Computed values

With PET-MAD-S 1.6 (machine-learned potential), we obtain for NaInF2Cl2 (space group P4/mmm) (remark: without LO-TO splitting) a highest Γ-point phonon frequency of 585 cm^-1.
With GGA-PBEsol, we obtain for V₅Si (space group R3̄m, no. 166) (on the lattice of Ti5Si) (remark: doubtful: a control may not isolate what it is meant to, or may not be quite as described; without LO-TO splitting) a highest Γ-point phonon frequency of 379 cm^-1.
With GGA-PBEsol, we obtain for AgIr₇ (space group P4/mmm, no. 123) (-1.5% biaxial strain in the (110) plane, other dimensions held) (remark: without LO-TO splitting) a highest Γ-point phonon frequency of 225 cm^-1.
Calculations on HfTaIn₄ (space group P4/mmm, no. 123) (+2% biaxial strain in the (001) plane, other dimensions held) with r²SCAN (remark: without LO-TO splitting) yield a highest Γ-point phonon frequency of 160 cm^-1.